Simulation summary

orthorhombic C$_{12}$H$_{14}$CuN$_4$O$_4$ (Fdd2, no. 43)
functional: r2SCAN+rVV10
mean Bader basin volume (Cu): 12.8 Å³
mean Bader basin volume (C): 8.7 Å³
mean Bader basin volume (O): 15.9 Å³
mean Bader basin volume (N): 12.3 Å³
mean Bader basin volume (H): 6.1 Å³

triclinic C$_{10}$H$_{10}$F$_3$NO$_7$ (P-1, no. 2)
functional: r2SCAN+rVV10
mean Bader basin volume (C): 5.9 Å³
mean Bader basin volume (H): 4.9 Å³
mean Bader basin volume (O): 15.7 Å³
mean Bader basin volume (N): 12.8 Å³
mean Bader basin volume (F): 14.9 Å³

trigonal Cs$_3$Ag$_2$AcF$_9$ (P-3m1, no. 164)
functional: r2SCAN
mean Bader basin volume (Cs): 34.8 Å³
mean Bader basin volume (Ag): 16.5 Å³
mean Bader basin volume (Ac): 22.0 Å³
mean Bader basin volume (F): 16.3 Å³

cubic Pd$_3$Ag (Pm-3m, no. 221)
functional: r2SCAN
mean Bader basin volume (Pd): 15.7 Å³
mean Bader basin volume (Ag): 14.8 Å³

rhombohedral LiPmSe$_2$ (R-3m, no. 166)
functional: r2SCAN
mean Bader basin volume (Li): 4.2 Å³
mean Bader basin volume (Pm): 18.9 Å³
mean Bader basin volume (Se): 37.6 Å³

tetragonal Ba$_2$MgGa$_3$Ge$_4$ (P-4m2, no. 115)
functional: r2SCAN
mean Bader basin volume (Ba): 26.6 Å³
mean Bader basin volume (Mg): 7.7 Å³
mean Bader basin volume (Ga): 19.9 Å³
mean Bader basin volume (Ge): 28.3 Å³

LaRhSi (P4/nmm)
functional: r2SCAN
mean Bader basin volume (La): 27.2 Å³
mean Bader basin volume (Rh): 18.3 Å³
mean Bader basin volume (Si): 20.7 Å³

V13Ga3 (Amm2)
functional: r2SCAN
mean Bader basin volume (V): 12.9 Å³
mean Bader basin volume (Ga): 17.5 Å³

triclinic V$_2$OF$_5$ (P1, no. 1)
functional: r2SCAN+U
mean Bader basin volume (V): 7.3 Å³
mean Bader basin volume (O): 15.0 Å³
mean Bader basin volume (F): 14.0 Å³

triclinic RbV$_2$MoO$_8$ (P-1, no. 2)
functional: r2SCAN+U
mean Bader basin volume (Rb): 27.3 Å³
mean Bader basin volume (V): 7.8 Å³
mean Bader basin volume (Mo): 9.2 Å³
mean Bader basin volume (O): 17.5 Å³

Be2Am2GeO7 (P-421m)
functional: r2SCAN
mean Bader basin volume (Be): 1.4 Å³
mean Bader basin volume (Am): 17.3 Å³
mean Bader basin volume (Ge): 7.3 Å³
mean Bader basin volume (O): 13.6 Å³

trigonal RbAsP$_2$O$_8$ (P-3, no. 147)
functional: r2SCAN
mean Bader basin volume (Rb): 27.3 Å³
mean Bader basin volume (As): 5.5 Å³
mean Bader basin volume (P): 2.8 Å³
mean Bader basin volume (O): 15.0 Å³

orthorhombic MnS (manganese sulfide) (Amm2, no. 38)
functional: r2SCAN
mean Bader basin volume (Mn): 12.8 Å³
mean Bader basin volume (S): 29.2 Å³

monoclinic NaEu$_2$AlP$_3$ (C2/m, no. 12)
functional: r2SCAN
mean Bader basin volume (Na): 9.3 Å³
mean Bader basin volume (Eu): 20.9 Å³
mean Bader basin volume (Al): 6.1 Å³
mean Bader basin volume (P): 33.9 Å³

monoclinic Ca$_2$YOsO$_6$ (P2$_1$/c, no. 14)
functional: r2SCAN
mean Bader basin volume (Ca): 11.9 Å³
mean Bader basin volume (Y): 12.0 Å³
mean Bader basin volume (Os): 10.7 Å³
mean Bader basin volume (O): 13.6 Å³

tetragonal TaNb$_2$Mo$_3$ (P4/mmm, no. 123)
functional: r2SCAN
mean Bader basin volume (Ta): 15.6 Å³
mean Bader basin volume (Nb): 15.0 Å³
mean Bader basin volume (Mo): 18.1 Å³

triclinic C$_8$H$_{20}$F$_6$N$_4$O$_6$PRh$_2$ (P-1, no. 2)
functional: r2SCAN+rVV10
mean Bader basin volume (F): 14.7 Å³

orthorhombic YAu$_2$Zn (Pnma, no. 62)
functional: r2SCAN
mean Bader basin volume (Y): 15.4 Å³
mean Bader basin volume (Au): 24.5 Å³
mean Bader basin volume (Zn): 14.6 Å³

monoclinic Ba$_2$Pd$_2$In$_3$ (C2/m, no. 12)
functional: r2SCAN
mean Bader basin volume (Ba): 29.4 Å³
mean Bader basin volume (Pd): 25.6 Å³
mean Bader basin volume (In): 27.6 Å³

monoclinic HfRhP (P2$_1$/m, no. 11)
functional: r2SCAN
mean Bader basin volume (Hf): 12.6 Å³
mean Bader basin volume (Rh): 16.2 Å³
mean Bader basin volume (P): 16.1 Å³

tetragonal YTaCo (P4/nmm, no. 129)
functional: r2SCAN
mean Bader basin volume (Y): 17.7 Å³
mean Bader basin volume (Ta): 18.1 Å³
mean Bader basin volume (Co): 23.6 Å³

tetragonal La$_3$RuPd$_2$ (P4/mmm, no. 123)
functional: r2SCAN
mean Bader basin volume (La): 21.7 Å³
mean Bader basin volume (Ru): 25.8 Å³
mean Bader basin volume (Pd): 26.2 Å³

rhombohedral Ca$_3$Zn$_2$Al$_7$ (R-3m, no. 166)
functional: r2SCAN
mean Bader basin volume (Ca): 14.5 Å³
mean Bader basin volume (Zn): 22.5 Å³
mean Bader basin volume (Al): 21.2 Å³

hexagonal LaY$_2$Mg$_6$ (P6/mmm, no. 191)
functional: r2SCAN
mean Bader basin volume (La): 32.5 Å³
mean Bader basin volume (Y): 25.2 Å³
mean Bader basin volume (Mg): 22.8 Å³